Lu2GeO5 in P21/c, 300 K by DFT-r2SCAN → upper cut-off frequency enclosing 50% of the integrated spectral thermal conductivity κ(ω) for 100 nm grains 56 cm^-1, upper cut-off frequency enclosing 90% of the integrated spectral thermal conductivity κ(ω) for 100 nm grains 178 cm^-1
SrAuF6 in P-1, at 300 K by DFT-r2SCAN → upper cut-off frequency enclosing 50% of the integrated spectral thermal conductivity κ(ω) for 100 nm grains 63 cm^-1, upper cut-off frequency enclosing 90% of the integrated spectral thermal conductivity κ(ω) for 100 nm grains 376 cm^-1
SrGa2Te4 in Cccm, 600 K by r²SCAN+rVV10 → upper cut-off frequency enclosing 50% of the integrated spectral thermal conductivity κ(ω) for 100 nm grains 36 cm^-1, upper cut-off frequency enclosing 90% of the integrated spectral thermal conductivity κ(ω) for 100 nm grains 97 cm^-1
Ca2MgPtO6 in P21/c, 300 K by DFT-r2SCAN → upper cut-off frequency enclosing 50% of the integrated spectral thermal conductivity κ(ω) for 100 nm grains 79 cm^-1, upper cut-off frequency enclosing 90% of the integrated spectral thermal conductivity κ(ω) for 100 nm grains 190 cm^-1
Co2MnS4 in Fd-3m, at 300 K by DFT-r2SCAN → upper cut-off frequency enclosing 50% of the integrated spectral thermal conductivity κ(ω) for 100 nm grains 99 cm^-1, upper cut-off frequency enclosing 90% of the integrated spectral thermal conductivity κ(ω) for 100 nm grains 238 cm^-1
RhSb3S8 in R-3m, 600 K by r²SCAN+rVV10 → upper cut-off frequency enclosing 50% of the integrated spectral thermal conductivity κ(ω) for 100 nm grains 56 cm^-1, upper cut-off frequency enclosing 90% of the integrated spectral thermal conductivity κ(ω) for 100 nm grains 131 cm^-1
YVOSe2 in C2/m, 300 K by DFT-r2SCAN → upper cut-off frequency enclosing 50% of the integrated spectral thermal conductivity κ(ω) for 100 nm grains 74 cm^-1, upper cut-off frequency enclosing 90% of the integrated spectral thermal conductivity κ(ω) for 100 nm grains 166 cm^-1
Sr2MnHfO6 in I4/m, 300 K by r²SCAN+U → upper cut-off frequency enclosing 50% of the integrated spectral thermal conductivity κ(ω) for 100 nm grains 154 cm^-1, upper cut-off frequency enclosing 90% of the integrated spectral thermal conductivity κ(ω) for 100 nm grains 394 cm^-1
Mn(PO4)F in P-1, 600 K by r²SCAN+U → upper cut-off frequency enclosing 50% of the integrated spectral thermal conductivity κ(ω) for 100 nm grains 104 cm^-1, upper cut-off frequency enclosing 90% of the integrated spectral thermal conductivity κ(ω) for 100 nm grains 351 cm^-1
Cu3SbSe4 in P-43m, 300 K by DFT-r2SCAN → upper cut-off frequency enclosing 50% of the integrated spectral thermal conductivity κ(ω) for 100 nm grains 47 cm^-1, upper cut-off frequency enclosing 90% of the integrated spectral thermal conductivity κ(ω) for 100 nm grains 96 cm^-1
Ba2GaGeN in P21/m, 600 K by r²SCAN+rVV10 → upper cut-off frequency enclosing 50% of the integrated spectral thermal conductivity κ(ω) for 100 nm grains 46 cm^-1, upper cut-off frequency enclosing 90% of the integrated spectral thermal conductivity κ(ω) for 100 nm grains 102 cm^-1
Ti2TeSe6 in C2/m, 300 K by r²SCAN+rVV10 → upper cut-off frequency enclosing 50% of the integrated spectral thermal conductivity κ(ω) for 100 nm grains 38 cm^-1, upper cut-off frequency enclosing 90% of the integrated spectral thermal conductivity κ(ω) for 100 nm grains 97 cm^-1
GdP5 in P21/m, 600 K by DFT-r2SCAN → upper cut-off frequency enclosing 50% of the integrated spectral thermal conductivity κ(ω) for 100 nm grains 65 cm^-1, upper cut-off frequency enclosing 90% of the integrated spectral thermal conductivity κ(ω) for 100 nm grains 162 cm^-1
MoTeSe in R3m, 300 K by r²SCAN+rVV10 → upper cut-off frequency enclosing 50% of the integrated spectral thermal conductivity κ(ω) for 100 nm grains 73 cm^-1, upper cut-off frequency enclosing 90% of the integrated spectral thermal conductivity κ(ω) for 100 nm grains 120 cm^-1
CsMgSb in P4/nmm, at 300 K by r²SCAN+rVV10 → upper cut-off frequency enclosing 50% of the integrated spectral thermal conductivity κ(ω) for 100 nm grains 45 cm^-1, upper cut-off frequency enclosing 90% of the integrated spectral thermal conductivity κ(ω) for 100 nm grains 175 cm^-1
A15 chromium metal, 300 K by DFT-r2SCAN → upper cut-off frequency enclosing 50% of the integrated spectral thermal conductivity κ(ω) for 100 nm grains 186 cm^-1, upper cut-off frequency enclosing 90% of the integrated spectral thermal conductivity κ(ω) for 100 nm grains 277 cm^-1
YCoTeO6 in P-31c, 300 K by r²SCAN+U → upper cut-off frequency enclosing 50% of the integrated spectral thermal conductivity κ(ω) for 100 nm grains 104 cm^-1, upper cut-off frequency enclosing 90% of the integrated spectral thermal conductivity κ(ω) for 100 nm grains 258 cm^-1
KGdP4O12 in C2/c, 300 K by DFT-r2SCAN → upper cut-off frequency enclosing 50% of the integrated spectral thermal conductivity κ(ω) for 100 nm grains 61 cm^-1, upper cut-off frequency enclosing 90% of the integrated spectral thermal conductivity κ(ω) for 100 nm grains 475 cm^-1
K2NiVS4 in Fddd, 300 K by r²SCAN+rVV10 → upper cut-off frequency enclosing 50% of the integrated spectral thermal conductivity κ(ω) for 100 nm grains 53 cm^-1, upper cut-off frequency enclosing 90% of the integrated spectral thermal conductivity κ(ω) for 100 nm grains 138 cm^-1
RbSn4S8 in C2/m, 300 K by r²SCAN+rVV10 → upper cut-off frequency enclosing 50% of the integrated spectral thermal conductivity κ(ω) for 100 nm grains 70 cm^-1, upper cut-off frequency enclosing 90% of the integrated spectral thermal conductivity κ(ω) for 100 nm grains 148 cm^-1
Li2Cu2TeO6 in C2/m, 300 K by DFT-r2SCAN → upper cut-off frequency enclosing 50% of the integrated spectral thermal conductivity κ(ω) for 100 nm grains 80 cm^-1, upper cut-off frequency enclosing 90% of the integrated spectral thermal conductivity κ(ω) for 100 nm grains 223 cm^-1
Ba4Mn3TiO12 in R-3m, 300 K by r²SCAN+U → upper cut-off frequency enclosing 50% of the integrated spectral thermal conductivity κ(ω) for 100 nm grains 73 cm^-1, upper cut-off frequency enclosing 90% of the integrated spectral thermal conductivity κ(ω) for 100 nm grains 315 cm^-1
Mn2CrSe3S in Cm, at 300 K by DFT-r2SCAN → upper cut-off frequency enclosing 50% of the integrated spectral thermal conductivity κ(ω) for 100 nm grains 60 cm^-1, upper cut-off frequency enclosing 90% of the integrated spectral thermal conductivity κ(ω) for 100 nm grains 129 cm^-1
Ba3In2P4 in C2/c, at 600 K by r²SCAN+rVV10 → upper cut-off frequency enclosing 50% of the integrated spectral thermal conductivity κ(ω) for 100 nm grains 34 cm^-1, upper cut-off frequency enclosing 90% of the integrated spectral thermal conductivity κ(ω) for 100 nm grains 103 cm^-1